Calculated properties

Within ωB97M-V//ωB97X-D3(BJ), the gas-phase dissociative electron attachment e⁻ + MoCpCl(CO) → MoCp(CO)⁻ + Cl (remark: not checked against measurements; a ground state's spin is unsure) is found to have a thermodynamic threshold energy at 0 K of 3.76 eV.
Silver impurity atoms dissolved in titanium disilicide (TiSi2) (Fddd, #70) (rich limits set by the pure elements or spontaneous vacancies, ignoring other compounds) was studied in optB86b-vdW on r2SCAN geometries (remark: the same calculation in r2SCAN missed its lab check; this route is in doubt), where its equilibrium activation energy Q for diffusion via Ti vacancies in the Ti-rich limit, measured from its lowest-energy site equals 9.60 eV and its equilibrium activation energy Q for diffusion via Ti vacancies in the Si-rich limit, measured from its lowest-energy site equals 5.94 eV.
gaseous GaHEt2⁻ (doublet, anion of: diethylhydridogallium) was studied in ωB97X-D3(BJ) (remark: the ion is at best metastable), where its ZPVE equals 3.647 eV.
Within RPBE//rev-vdW-DF2, loss of one Cl atom from adsorbed WCl6 to the surface, forming WCl5* and Cl*, on Si-terminated WSi2(112) in the tetragonal phase (remark: this method puts whole depositions too far uphill) is found to have a ΔrE for separately adsorbed species of -1.09 eV.
A surface Al atom (bonded to 3 O, and to O of the adsorbate; 0.6 Å below the adsorbate-free surface's top heavy atom) beside reacted H2O (split into OH (on Al) and H (on O)) on bare non-crystalline Al2O3 (coverage 0.90 per nm²) was studied in r2SCAN on r2SCAN+rVV10 geometries (remark: one small patch, and a learned potential made the glass; other products may be lower), where its Al Bader charge (ground state) equals 2.48 e and its final-state partial charge on Al from Bader analysis, including the charge of the core hole equals 2.97 e.
Within HSE06 hybrid DFT, O-vacancy defect near the interface of an amorphous HfO2 film on amorphous InGaZn4O7 (0.6 Å into the amorphous InGaZn4O7 from interface 1, at a site bonded to 1 Ga + 1 Hf + 1 Zn, Fermi level at the VBM of amorphous InGaZn4O7, against O2 molecules) (remark: one site in one model; not converged with the cell's size; not checked against measurements) is found to have a ΔEf, charge state +1 of 2.09 eV.
CHOH(a) → COH(a) + H(a) on TiN(100)-N/Ti was studied in harmonic transition-state theory on rev-vdW-DF2 (remark: this method missed its lab check on barriers), where its log10 of the rate constant of the forward reaction in s⁻¹ at 200 °C equals 1.6, its log10 of the rate constant of the forward reaction in s⁻¹ at 300 °C equals 3.7, its log10 of the rate constant of the forward reaction in s⁻¹ at 400 °C equals 5.2 and its base-10 logarithm of the per-site reverse rate constant in s⁻¹ at 300 °C and unit coverages equals 11.0.
Within LDA on r2SCAN+rVV10 geometries, a short-circuited Ru(0001)/Hf0.5Zr0.5O2(111)/Ru(0001) capacitor with a polar Pca2_1 film (6 cation planes thick, ordered alloy, hcp Ru strained to fit the film, abrupt single-domain model, polarization counted from cubic fluorite, with 1/4 O removed for each outermost cation at its top interface) (remark: not checked against measurements; such voltages were far off in lab checks, mostly with the wrong sign) is found to have a built-in potential Vbi (n-type Schottky barrier at the top electrode minus that at the bottom, at D = 0) of -0.13 V.
Within r2SCAN+rVV10, ZB GaN:Mg,O (8.33% of cations replaced by Mg, 8.33% of anions by O) (stress-free, one quasi-random Ga44Mg4N44O4 cell) (remark: not checked against measurements) is found to have a relative energy with respect to the wurtzite phase of 8.4 meV per formula unit.
Within HSE06 on r2SCAN+rVV10 geometries, Na-Sc codoped zincblende ZnO with 4.17% and 4.17% of the cations replaced, respectively (stress-free, one quasi-random Zn44Na2Sc2O48 cell) (remark: this method missed its lab check) is found to have a calculated band-gap energy (counting any defect levels) of 2.17 eV.
the Al vacancy on Al/Cu-terminated C2/m CuAl(001) (ideal cut, lowest-energy termination, cell with β = 125°) was studied in DFT (PBEsol) (remark: the same calculation in r2SCAN missed its lab check on pure metals' adatoms; its lowest form is Cu vacancy plus Cu on Al's site; a lower path may exist), where its Em (⊥ [0-10]) equals 1.68 eV, its Ea of diffusion ⊥ [0-10], formation energy included, stoichiometric crystal at 300 °C equals 2.62 eV and its E_saddle (⊥ [0-10], relative to the unreconstructed defect) equals 1.41 eV.
Within r2SCAN+rVV10, O2 adsorbed on a free monolayer of MoS2 (coverage 0.72 per nm², intact) is found to have a substrate deformation energy E_def,sub of 0.00 eV, an E(adsorbate in adsorbed geometry) − E(relaxed free adsorbate) of 0.00 eV, an interaction energy between the distorted adsorbate and distorted surface of -0.11 eV, a change in nonlocal dispersion energy on adsorption of -0.08 eV, a change in zero-point vibrational energy on adsorption of 0.01 eV and a largest harmonic wavenumber of the adsorbed species of 1620 cm-1.